Calculated properties

triclinic Al$_{3}$Ga$_{3}$Os$_{5}$Ru$_{4}$Si$_{9}$ (space group P$\bar{1}$, No. 2) (temperature: 300) was studied in r2SCAN, where its relative weight of four-phonon processes in the scattering of heat-conducting phonons at room temperature (r2SCAN Boltzmann transport) equals 4.8 % and its phonon mean free path at which the normalized cumulative κ$_{L}$ reaches 0.5 (BTE with r2SCAN, T = 300 K) equals 75.5 nm.

In the lab, V2O3 (α-Al2O3 type (trigonal), R-3c) shows a shear modulus of 80.18 GPa (single crystal, 273 K, Hill average, ultrasonic pulse). monoclinic V$_{2}$O$_{3}$ was studied in r2SCAN+U, where its shear elastic modulus equals 98 GPa and its elastic modulus (E) equals 255 GPa.